First-principles data

Formula & Symmetry & System & Method & Remark & Result \\
\hline
rhombohedral GeSi₁₁ & R3, #146 & indium substituting for germanium (In_Ge), 1 of 4 replaced & DFT (LDA) & doubtful: it includes the strain energy of another functional's geometry & substitution energy 1.12 eV \\
rhombohedral CdHg₂S₅Zn₂(112̄0) slab & R3m, #160 & 6.0 Å slab & DFT (r2SCAN) & - & calculated smallest direct gap 1.903 eV \\
CdZn3S2Se2 & Cm & (010) surface, 9.9 Å film & DFT (r2SCAN) & - & electron affinity 3.76 eV \\
C15 TiCo2 & Fd-3m & Al substituting for Co, 1 in 16 & DFT (r2SCAN) & - & lattice constant a 6.612 Å; mean distance from the doped site to its 6 nearest neighbours 2.357 Å; change in volume per atom 1.527 % \\
orthorhombic NbNiTa(100) slab & Fddd, #70 & 3.8 Å slab & r2SCAN+SOC & - & work function 4.35 eV \\
arsenopyrite-type IrN₂ & - & aluminum substituting for nitrogen (Al_N) (site 1 of 2), 1 of 24 replaced & DFT (r2SCAN) & doubtful & substitution energy 2.66 eV \\
Cl₆K₂Tc & - & (111)-oriented slab, thickness ≈ 11 Å & DFT (LDA) & - & calculated band gap 0.00 eV \\
CaRhCoP2 & I-4m2 & neutral Rh-on-Co antisite, 25-atom cell & DFT (r2SCAN) & - & density of states within about 0.4 eV of the Fermi level 0.424 states/eV per atom; spin polarisation near the Fermi level 18.45 %; net spin moment of the cell 5.273 μB; largest spin moment on one atom 1.131 μB \\
Al₆Cu₃Sr₂ & - & (101̄0)-oriented slab, slab thickness of about 13 Å, indexed in the ordered cell, Cu atoms nearest the surface replaced with Ag & DFT (r2SCAN) & doubtful & density of states within about 0.2 eV of the Fermi level 0.369 states/eV per atom \\
tetragonal Ir₃Rh₂ & I4/mmm, #139 & - & LDA (VWN) & - & density of states within about 0.4 eV of the Fermi level 1.119 states/eV per atom \\
monoclinic Al₆PtRh₅ & C2/m, #12 & zinc substituting for aluminum (Zn_Al) (next to 6 Al, 1 Pt and 7 Rh), 1 of 18 replaced & hybrid DFT (HSE06) & doubtful: it includes the strain energy of another functional's geometry & substitution energy 0.90 eV \\
HfPt2Cu & - & (100) film, about 8 Å thick ({110} on the underlying tetragonal axes), with Ag for the outermost Cu & optB88-vdW & - & density of states within about 0.2 eV of the Fermi level 0.782 states/eV per atom \\
wurtzite BN & - & iron substituting for boron (Fe_B), 1 of 36 replaced & DFT-PBEsol & - & net spin moment of the cell 5 μB; largest spin moment on one atom 3.285 μB \\
Ba4SrTe5 & R-3m & As substituting for Te (site 2 of 3), 1 in 20 & mBEEF & - & net spin moment of the cell 1 μB; largest spin moment on one atom 0.336 μB \\
tetragonal GeHgK₂Se₄(100) slab & I4̄2m, #121 & 15.9 Å slab & hybrid DFT (HSE06) & - & calculated smallest direct gap 2.643 eV \\
triclinic F₂H₄K₃Sc & P1̄, #2 & - & r2SCAN+rVV10 & - & formation energy -1.45 eV per atom \\
tetragonal Ag₃AuLa₂Y₆ & I4mm, #107 & - & DFT-PBEsol & - & volume 26.1 Å³ per atom \\
orthorhombic Cs₄Mg₂SiSn & Amm2, #38 & - & B1WC & - & volume 43.0 Å³ per atom \\
monoclinic Al₁₁Cu(100) slab & C2/m, #12 & 14.5 Å slab & N12 & - & work function 3.87 eV \\
tetragonal GaPdRh & I4mm, #107 & neutral antisite palladium on the gallium sublattice (Pd_Ga), 27-atom supercell, referenced to the pure elements & hybrid DFT (HSE06) & doubtful: it includes the strain energy of another functional's geometry & formation energy 2.19 eV \\
hexagonal NpPd₃(0001) slab & P6₃/mmc, #194 & 21.3 Å slab & DFT (LDA) & - & work function 4.21 eV \\
AcZnAsO & P4/nmm & (101) surface, 11.3 Å film & DFT-PBEsol & - & ionization potential 2.65 eV \\
GeSe₂Sn & - & bromine substituting for selenium (Br_Se) (next to 2 Ge and 1 Sn) in a sheet, 1 of 16 replaced & DFT-PBEsol & - & lattice constant a 4.149 Å; lattice constant b 8.222 Å; height between the outermost atoms 3.740 Å; change in area per atom 0.053 % \\
orthorhombic Cu₂InPt₃(010) slab & Cmmm, #65 & 6.0 Å slab & r2SCAN+SOC & - & work function 4.86 eV \\
tetragonal Cd₂SeTe(100) slab & P4/nmm, #129 & 8.3 Å slab & DFT (r2SCAN) & - & surface energy 0.12 J/m² \\
orthorhombic BrClO₂Os & Fmm2, #42 & - & r2SCAN+D3(BJ) & - & density 5.653 g/cm³; mean distance to the nearest neighbour 2.077 Å; lattice constant a 5.241 Å; lattice constant b 15.73 Å; lattice constant c 14.43 Å; mean distance from Cl to its nearest neighbour 2.338 Å \\
triclinic La₄MgN & P1̄, #2 & oxygen substituting for nitrogen (O_N), 1 of 6 replaced & BEEF-vdW & - & density of states within about 0.4 eV of the Fermi level 1.137 states/eV per atom \\
tetragonal AuBaNiP(100) slab & P4/nmm, #129 & 3.9 Å slab & DFT (r2SCAN) & - & electron affinity 4.27 eV \\
tetragonal Nb₈Ru(101) slab & I4/mmm, #139 & 6.1 Å slab & hybrid DFT (HSE06) & doubtful: it includes the strain energy of another functional's geometry & surface energy 2.75 J/m² \\
tetragonal Hf₄ScZn₅ & P4/mmm, #123 & - & PET-OMat-S (machine-learned potential) & - & formation energy -0.23 eV per atom \\
triclinic CdHg₂Te₅Zn₂ & P1, #1 & tin substituting for zinc (Sn_Zn) (site 2 of 2), 1 of 6 replaced & DFT-PBEsol & - & substitution energy 0.90 eV \\
monoclinic Cu₁₁Ga₃ & Pm, #6 & neutral vacant gallium site (Va_Ga) (site 2 of 2), supercell of 28 atoms, under gallium-rich conditions & DFT (r2SCAN) & - & formation energy 1.74 eV \\